Calculated properties

We ran DFT (PBEsol) on interstitial silicon (Siᵢ) in hexagonal gallium nitride (q = +4) and found that its d(Si–Ga) to the closest Ga atom is 2.48 Å, its Si–Ga stretching force constant for the nearest Ga atom is 7.8 eV/Å², its separation of silicon from its 2nd nearest neighbouring gallium atom is 2.56 Å and its Si–Ga stretching force constant for the 2nd nearest Ga atom is 6.8 eV/Å².